DFT results

Within HSE, monoclinic AuLiO2 (C2/m) is found to have a mean bond length between the Li site and its 6 nearest neighbours of 2.240 Å.